Task: estimate the DD-PBE0 on HSE06 geometries result for Tc_i in diamond cubic Si (Fd-3m, no. 227) (charge -1, spin 1, about Td symmetry, nucleus: Si with 4 Si at 2.35 to 2.36 Å, 8.17 Å from the atom with the most spin, mean of 12 alike) (remark: sensitive to the k-mesh).
Answer: net spin within the atom's Voronoi cell 0.006 electrons